DFT results

V5MoSi2 [P-4m2] by PET-MAD-S 1.6 (machine-learned potential) -> shear modulus (VRH average) 106.0 GPa, E_VRH 270.6 GPa, stiffness matrix element C11 348.4 GPa, stiffness matrix element C12 131.7 GPa, stiffness matrix element C13 125.7 GPa, stiffness matrix element C33 352.7 GPa